Compound & Space group & Method & Result & observed \\
\hline
HgPbSn$_2$Te$_4$ & No. 10 & DFT (PBEsol) & ρ$_{calc}$ 7.832 g/cm^3; nearest-neighbor distance averaged over all atoms 3.102 Å; a 7.668 Å; length of lattice vector b 4.420 Å; lattice constant c 7.700 Å; ∠(a, c) of the conventional cell 110.2 deg & - \\
BaSrCdBr$_6$ & No. 44 & r2SCAN meta-GGA & ρ$_{calc}$ 4.486 g/cm^3; nearest-neighbor distance averaged over all atoms 2.969 Å; a 5.615 Å; length of lattice vector b 7.406 Å; lattice constant c 14.54 Å; avg. 1NN shell distance (Br site) 3.450 Å & - \\
tetragonal SrSnO3 & I4/mcm & HSE06 hybrid DFT & ρ$_{calc}$ 6.407 g/cm^3; nearest-neighbor distance averaged over all atoms 2.157 Å; a 5.668 Å; lattice constant c 8.205 Å; mean separation ⟨d⟩ between tin and its 6 closest neighbors 2.049 Å & SrSnO3 (perovskite, Pnma): density 6.434 g/cm³ (from unit-cell volume) \\
K$_4$NaAg$_3$O$_4$ & No. 121 & r2SCAN meta-GGA & ρ$_{calc}$ 4.642 g/cm^3; nearest-neighbor distance averaged over all atoms 2.541 Å; a 5.510 Å; lattice constant c 13.36 Å; mean separation ⟨d⟩ between sodium and its 4 closest neighbors 2.417 Å; mean separation ⟨d⟩ between silver and its 4 closest neighbors 2.492 Å & - \\
BaRhGeSi$_2$ & No. 107 & r2SCAN meta-GGA & ρ$_{calc}$ 6.125 g/cm^3; nearest-neighbor distance averaged over all atoms 2.632 Å; a 4.375 Å; lattice constant c 10.46 Å; mean distance between the barium site and the 17 closest atoms 3.406 Å & - \\
MgAg$_2$SnS$_4$ & No. 121 & r2SCAN meta-GGA & ρ$_{calc}$ 4.231 g/cm^3; nearest-neighbor distance averaged over all atoms 2.458 Å; a 5.656 Å; lattice constant c 11.95 Å; mean distance between the sulfur site and the 4 closest atoms 2.497 Å & - \\
CaLaAsTe & No. 160 & r2SCAN meta-GGA & ρ$_{calc}$ 5.074 g/cm^3; nearest-neighbor distance averaged over all atoms 3.077 Å; a 4.447 Å; lattice constant c 21.87 Å; mean distance between the tellurium site and the 6 closest atoms 3.267 Å & - \\
HfTi2Si6 & C222 & r2SCAN meta-GGA & ρ$_{calc}$ 5.554 g/cm^3; nearest-neighbor distance averaged over all atoms 2.580 Å; a 4.818 Å; length of lattice vector b 8.267 Å; lattice constant c 6.646 Å; mean distance between the titanium site and the 10 closest atoms 2.704 Å & - \\
BaMgPd$_2$In$_2$ & No. 164 & r2SCAN meta-GGA & ρ$_{calc}$ 6.757 g/cm^3; nearest-neighbor distance averaged over all atoms 2.916 Å; a 4.689 Å; lattice constant c 7.797 Å; mean distance between the indium site and the 7 closest atoms 2.872 Å & - \\
Sr$_2$NH & No. 164 & r2SCAN meta-GGA & ρ$_{calc}$ 3.998 g/cm^3; nearest-neighbor distance averaged over all atoms 2.640 Å; a 3.728 Å; lattice constant c 6.563 Å; mean distance between the strontium site and the 6 closest atoms 2.714 Å & - \\
Ni$_5$Ge & No. 2 & DFT (PBEsol) & ρ$_{calc}$ 9.432 g/cm^3; nearest-neighbor distance averaged over all atoms 2.444 Å; mean separation ⟨d⟩ between germanium and its 12 closest neighbors 2.483 Å & - \\
Cs$_2$LiGaF$_6$ & No. 225 & r2SCAN meta-GGA & ρ$_{calc}$ 4.871 g/cm^3; nearest-neighbor distance averaged over all atoms 2.188 Å; a 8.538 Å; mean distance between the cesium site and the 12 closest atoms 3.026 Å & - \\
LiMg & No. 187 & DFT (PBEsol) & ρ$_{calc}$ 1.234 g/cm^3; nearest-neighbor distance averaged over all atoms 3.092 Å; a 3.103 Å; lattice constant c 5.041 Å; mean distance between the magnesium site and the 12 closest atoms 3.098 Å & - \\
Al3GaN4 & P-43m & r2SCAN meta-GGA & ρ$_{calc}$ 4.027 g/cm^3; nearest-neighbor distance averaged over all atoms 1.899 Å; a 4.401 Å; mean separation ⟨d⟩ between aluminum and its 4 closest neighbors 1.891 Å; mean separation ⟨d⟩ between gallium and its 4 closest neighbors 1.951 Å & - \\
Mg$_2$HgGe & No. 225 & r2SCAN meta-GGA & ρ$_{calc}$ 6.726 g/cm^3; nearest-neighbor distance averaged over all atoms 2.955 Å; a 6.824 Å; mean distance between the magnesium site and the 8 closest atoms 2.955 Å & - \\
EuCuGe$_3$ & No. 107 & DFT (PBEsol) & ρ$_{calc}$ 7.670 g/cm^3; nearest-neighbor distance averaged over all atoms 2.564 Å; a 4.397 Å; lattice constant c 9.706 Å; mean distance between the europium site and the 18 closest atoms 3.345 Å & - \\
HfAu$_4$ & No. 87 & r2SCAN meta-GGA & ρ$_{calc}$ 18.01 g/cm^3; nearest-neighbor distance averaged over all atoms 2.855 Å; a 6.656 Å; lattice constant c 4.024 Å; mean distance between the hafnium site and the 12 closest atoms 2.917 Å & - \\
OsCuAl & No. 129 & r2SCAN meta-GGA & ρ$_{calc}$ 11.84 g/cm^3; nearest-neighbor distance averaged over all atoms 2.551 Å; a 2.807 Å; lattice constant c 9.996 Å; mean distance between the osmium site and the 14 closest atoms 2.811 Å & - \\
Pd$_5$Al$_3$ & No. 65 & DFT (PBEsol) & ρ$_{calc}$ 9.012 g/cm^3; nearest-neighbor distance averaged over all atoms 2.555 Å; a 6.936 Å; length of lattice vector b 11.29 Å; lattice constant c 2.885 Å; avg. 1NN shell distance (Pd site) 2.788 Å & Pd5Al3 (Pbam): density 9.073 g/cm³ (X-ray) \\
In$_2$AsN & No. 123 & r2SCAN meta-GGA & ρ$_{calc}$ 7.291 g/cm^3; nearest-neighbor distance averaged over all atoms 2.617 Å; mean separation ⟨d⟩ between nitrogen and its 6 closest neighbors 2.627 Å; mean separation ⟨d⟩ between arsenic and its 6 closest neighbors 2.627 Å & - \\
RhCu$_2$Al$_4$ & No. 65 & r2SCAN meta-GGA & ρ$_{calc}$ 5.629 g/cm^3; nearest-neighbor distance averaged over all atoms 2.525 Å; a 6.083 Å; length of lattice vector b 8.074 Å; lattice constant c 4.059 Å; mean distance between the rhodium site and the 12 closest atoms 2.650 Å & - \\
CuAu-ordered AlGaN$_2$ & - & r2SCAN meta-GGA & ρ$_{calc}$ 4.746 g/cm^3; nearest-neighbor distance averaged over all atoms 1.906 Å; mean separation ⟨d⟩ between aluminum and its 4 closest neighbors 1.891 Å; mean separation ⟨d⟩ between gallium and its 4 closest neighbors 1.951 Å & - \\
BaTa$_2$O$_6$ & No. 12 & r2SCAN meta-GGA & ρ$_{calc}$ 7.008 g/cm^3; nearest-neighbor distance averaged over all atoms 1.968 Å; a 9.928 Å; length of lattice vector b 3.901 Å; lattice constant c 7.872 Å; ∠(a, c) of the conventional cell 112.3 deg & BaTa2O6 (hexagonal, P6/mmm): density 7.65 g/cm³ (experimental density) \\
CaPdH2 & R-3m & r2SCAN meta-GGA & ρ$_{calc}$ 4.230 g/cm^3; nearest-neighbor distance averaged over all atoms 1.814 Å; a 3.886 Å; lattice constant c 13.37 Å; mean distance between the calcium site and the 6 closest atoms 2.318 Å & - \\
Ta$_4$C$_2$PS & No. 187 & r2SCAN meta-GGA & ρ$_{calc}$ 12.41 g/cm^3; nearest-neighbor distance averaged over all atoms 2.298 Å; a 3.305 Å; lattice constant c 11.47 Å; mean distance between the tantalum site and the 3 closest atoms 2.206 Å & - \\
Al$_2$TeSe & No. 5 & r2SCAN meta-GGA & ρ$_{calc}$ 4.765 g/cm^3; nearest-neighbor distance averaged over all atoms 2.731 Å; a 6.935 Å; length of lattice vector b 12.04 Å; lattice constant c 6.928 Å; ∠(a, c) of the conventional cell 109.6 deg & - \\
TiSi$_4$C$_5$ & No. 119 & r2SCAN meta-GGA & ρ$_{calc}$ 3.361 g/cm^3; nearest-neighbor distance averaged over all atoms 1.904 Å; a 3.121 Å; lattice constant c 22.35 Å; mean distance between the titanium site and the 4 closest atoms 2.016 Å & - \\
Cs$_2$LiWF$_6$ & No. 225 & r2SCAN meta-GGA & ρ$_{calc}$ 5.915 g/cm^3; nearest-neighbor distance averaged over all atoms 2.287 Å; a 8.621 Å; mean distance between the lithium site and the 6 closest atoms 2.233 Å & - \\
RbNa$_2$CuO$_2$ & No. 58 & HSE06 hybrid DFT & ρ$_{calc}$ 3.476 g/cm^3; nearest-neighbor distance averaged over all atoms 2.155 Å; a 5.486 Å; length of lattice vector b 9.744 Å; lattice constant c 4.056 Å; mean distance between the copper site and the 2 closest atoms 1.798 Å & - \\
CuAl$_2$Ga$_3$O$_8$ & No. 160 & r2SCAN meta-GGA & ρ$_{calc}$ 5.464 g/cm^3; nearest-neighbor distance averaged over all atoms 1.888 Å; a 5.833 Å; lattice constant c 14.07 Å; mean separation ⟨d⟩ between gallium and its 4 closest neighbors 1.962 Å; mean separation ⟨d⟩ between aluminum and its 4 closest neighbors 1.878 Å & - \\
KHfF5 & Immm & r2SCAN meta-GGA & ρ$_{calc}$ 3.704 g/cm^3; a 4.144 Å; length of lattice vector b 7.435 Å; lattice constant c 9.095 Å & - \\
Nb$_4$InAlC$_2$ & No. 187 & r2SCAN meta-GGA & ρ$_{calc}$ 7.351 g/cm^3; nearest-neighbor distance averaged over all atoms 2.378 Å; a 3.140 Å; lattice constant c 14.22 Å; mean distance between the aluminum site and the 12 closest atoms 3.005 Å & - \\